Computed values

Q: What does r²SCAN give for a Si dangling bond (backed by three Si) near the interface of HfO2/SiO2 on Si(001) (model 2) (0.6 Å into the Si from interface 4, the lower (001) face of Si against SiO2, Fermi level at the VBM of Si, against H2 molecules) (remark: one site in one model; not checked against measurements)?
A: The defect formation energy from the H-passivated site, charge state +1 is 1.36 eV, the defect formation energy from the H-passivated site, charge state 0 is 1.11 eV and the defect formation energy from the H-passivated site, charge state -1 is 1.68 eV.

Q: What does harmonic transition-state theory on optB88-vdW//rev-vdW-DF2 give for the SiH(a) → H(a) + Si(a) dissociation step on the Ni(111) facet (remark: the same calculation in rev-vdW-DF2 missed its lab check on barriers; the saddle is mainly another motion than the bond's breaking)?
A: The log10 of the forward rate constant in s⁻¹ at 200 °C is 7.2, the log10 of the forward rate constant in s⁻¹ at 300 °C is 8.3, the log10 of the forward rate constant in s⁻¹ at 400 °C is 9.0 and the log10 of the reverse rate coefficient in s⁻¹ per surface site at 300 °C, for unit coverages of the reacting species is 7.0.

Q: What does PBE0-D3(BJ)//ωB97X-D3(BJ) give for the gas-phase ion-pair formation e⁻ + Hf(MeCp)(NMe2) → Hf(NMe2)⁺ + MeCp⁻ + e⁻ (remark: not checked against measurements; a ground state's spin is unsure)?
A: The thermochemical threshold Eth(0 K) is 8.45 eV.

Task: estimate the rev-vdW-DF2 result for the reaction RhCl(CO)* → Rh(CO)* + Cl* on Si-terminated MnP-type RhSi(011) (axes b < a < c).
Answer: length of the breaking Rh-Cl bond in the transition state 2.62 angstrom, abs(ν_imag) at the TS, rigid slab 81 cm-1, net QTAIM charge on the adsorbate in the transition state -0.81 e and ΔZPE‡ (forward) -0.02 eV

Task: estimate the HSE06 on r²SCAN geometries result for an In atom (bonded to 5 O; 3.10 Å from the defect) at interstitial H (charge +1; as a hydroxyl; nearest metals Ga at 2.5 Å, Ga at 2.6 Å, In at 2.7 Å, In at 2.8 Å and In at 2.9 Å) in amorphous In-Ga-O with In:Ga = 2:1 (remark: such values missed their lab check, which had only other elements; a learned potential made the glass).
Answer: C_Q (e²qQ/h) of ¹¹⁵In -311 MHz

Task: estimate the RPBE//rev-vdW-DF2 result for the (112̄1) facet of NbSi₂ (space group P6₄22, #181) (outer planes as cut: NbSi2/Si/NbSi/Si at depths of 0.0/0.3/0.4/1.8 Å) (remark: not checked against measurements).
Answer: surface formation energy 2.30 J/m^2

Q: What does r²SCAN+rVV10 give for orthorhombic Pca2_1 HfO₂ with La and Ti on 12.5% and 6.25% of the cation sites and compensating V_O on 3.12% of the O sites (stress-free, one quasi-random Hf26La4Ti2O62 cell, uniform polarization reversal with oxygen crossing the cation planes, through Pbcm) (remark: not checked against measurements; the polar phase is strongly distorted; includes an atom's hop to another site)?
A: The polarization reversal barrier is 222.7 meV per formula unit, the energy difference between the reversed and initial states at fixed dopant positions is 93.9 meV per formula unit and the spontaneous polarization Ps (half the switched charge along c) is 80.6 μC cm⁻².

Task: estimate the LAK on r²SCAN geometries result for an H atom (neighbours Ga at 1.60 Å (which has 3 O); nearest O at 2.80 and 2.90 Å) at an O vacancy holding one H (charge +1; as H on metal; the missing O was bonded to 2 In and 1 Ga; nearest metals Ga at 1.8 Å, In at 2.3 Å, In at 2.4 Å, Ga at 3.3 Å and In at 3.4 Å) in low-density non-crystalline InGaZnO₄ (mass density 5.24 g/cm³) (remark: such values missed their lab check, which had only other elements; a learned potential made the glass).
Answer: electric quadrupole coupling constant C_Q of the ²H nucleus 0.072 MHz and electric field gradient asymmetry parameter 0.03

Q: What does ωB97X-D3(BJ) give for the gas-phase reaction HfCp2Cl2 + Si(OH)(NH2)3 → Hf(OSi(NH2)3)Cp2Cl + HCl (second reactant: a molecular model of a silanol on nitride; surface modeled: silicon nitride)?
A: The entropy of reaction at 298 K and 1 bar is -44.7 J/(mol K) and the vibrational zero-point term in ΔrH is -10.5 kJ/mol.

Q: What does HSE06 give for Cr(Ta) in B-Ta₂O₅?
A: The shortest Cr–O separation, defect charge +1 is 1.56 angstrom, the off-center displacement of Cr (charge state +1) is 0.09 angstrom, the shortest Cr–O separation, defect charge 0 is 1.56 angstrom, the off-center displacement of Cr (charge state 0) is 0.08 angstrom, the shortest Cr–O separation, defect charge -1 is 1.71 angstrom and the off-center displacement of Cr (charge state -1) is 0.12 angstrom.

Q: What does r²SCAN+rVV10 give for S-covered Mo(110) at a coverage of 7.2 S atoms/nm², starting from the clean surface (0.84 nm² cell) (remark: from a provisional projection)?
A: The ⟨ICOHP⟩ of intact Mo–Mo back bonds, before modification, surface Mo sites taking up 1 added S is -2.27 eV and the back-bond strength as mean ICOHP after modification, intact Mo–Mo bonds of surface Mo bonded to 1 added S is -2.07 eV.

Q: What does HSE06 give for Hf(Si) in beta-Si₃N₄ (charge -1, spin 1/2, about Cs symmetry, nucleus: Si with 4 N at 1.68 to 1.78 Å, 2.9 Å from the atom with the most spin, mean of 2 alike) (remark: the isotropic part lacks core polarization)?
A: The isotropic hyperfine interaction with the ²⁹Si nucleus is 1.44 MHz and the ²⁹Si anisotropic HFCC A_aniso (A∥ = A_iso + 2A_aniso) is -6.45 MHz.

Q: What does r²SCAN+rVV10 give for the ligand transfer O* + NbF5 → O-NbF4* + F*, which hands F to a top Hf atom (originally bonded to 5 O) on clean surface of amorphous HfO₂ (1.19 nm² cell) (remark: one patch of a glass that a learned potential made)?
A: The zero-point vibrational energy correction to the TS energy, with separated reactants as the zero of energy is 0.04 eV and the ZPE correction to the reaction energy (separated reactants → product) is 0.04 eV.

Task: estimate the ωB97M(2)//PBE0-D3(BJ) result for the gas-phase reaction Ni(EtCp)2 → NiH(EtCp) + cyclo[C(CHCH3)CHCHCHCH] (remark: not checked against measurements).
Answer: ΔHr(T = 298 K) 296.8 kJ/mol

Q: What does RPBE//r²SCAN+rVV10 give for the ligand transfer O* + Hhfac → O-H* + hfac*, which hands hfac to a top Cu atom (originally bonded to 3 O) on clean CuO(111) (1.39 nm² cell) (remark: not checked against measurements; its electronic state is in doubt; r2SCAN+rVV10 distorts this crystal's cell)?
A: The E_ads before reaction (negative = bound) is 0.82 eV and the reaction energy relative to the separated reactants is -0.29 eV.

Task: estimate the r²SCAN result for Ni vacancy in Ni2Al3 (space group P-3m1).
Answer: ΔV_rel, 180-site supercell -1.9 Å³ and distance from the vacancy to the nearest Al atom 2.34 angstrom

Task: estimate the DD-PBE0 on HSE06 geometries result for Ge on Ga's site next to a vacancy of Ga in beta-Ga2O3 (space group C2/m) (charge 0, spin 1, on the Ga site with 4 O at a mean 1.84 Å and the Ga site with 4 O at a mean 1.84 Å, about C2h symmetry).
Answer: summed spin population Σρ(Ga) -0.03 electrons, summed spin population Σρ(Ge) 0.00 electrons and summed spin population Σρ(O) 2.03 electrons

Q: What does ωB97M-V//ωB97X-D3(BJ) give for the dipolar dissociation (DD) channel e⁻ + MoBr(CO)₂ → Br⁻ + [Mo(CO)₂]⁺ + e⁻ (gas phase) (remark: not checked against measurements; a ground state's spin is unsure)?
A: The thermochemical threshold Eth(0 K) is 7.20 eV.

Q: What does PBEsol give for Cᵢ migration in wurtzite AlN (space group P6₃mc, #186) (path: the lowest for long-range travel within one plane, charge +2) (remark: not checked against measurements)?
A: The migration barrier is 1.09 eV.

Task: estimate the r²SCAN+rVV10//rev-vdW-DF2 result for cyclo[CH₂CH₂CH₂CH₂CH₂CH]* on Si-terminated C54-TiSi₂(111) (remark: the same calculation in rev-vdW-DF2 missed its lab check).
Answer: reaction energy of formation from gaseous CH₄ and gaseous H₂ 4.26 eV

Task: estimate the ωB97M-V//ωB97X-D3(BJ) result for the dipolar dissociation (DD) channel e⁻ + AlClI → I⁻ + [AlCl]⁺ + e⁻ (gas phase) (remark: not checked against measurements).
Answer: thermochemical threshold Eth(0 K) 7.70 eV

Q: What does rev-vdW-DF2//r²SCAN+rVV10 give for the reaction PhSH → SPh* + H* (by S-H scission; PhSH = benzenethiol) on bare copper(111) (0.88 nm² cell) (remark: not checked against measurements)?
A: The reaction energy to the adsorbed products, relative to the separated reactants is -1.50 eV.

Task: estimate the r²SCAN+rVV10//rev-vdW-DF2 result for the surface reaction CH₃CC(ads) → CH₃C(ads) + C(ads) on Ru/Si-terminated, CsCl-structured RuSi(110) (remark: the same calculation in rev-vdW-DF2 missed its lab check; a much lower path may exist).
Answer: activation energy (Ea) relative to the adsorbed reactant state 1.59 eV

Task: estimate the PBEsol on rescaled r²SCAN geometries result for Hᵢ in NbC (space group Fm3̄m, #225) (under 1 bar of H2, if no compound forms) (remark: not checked against measurements; the defect's cell may have distorted, which slightly raises its energy).
Answer: log10 of the equilibrium concentration of dissolved H in atoms per host atom at 100 °C -29.9, log10 of the equilibrium concentration of dissolved H in atoms per host atom at 400 °C -18.0 and log10 of the equilibrium concentration of dissolved H in atoms per host atom at 800 °C -12.4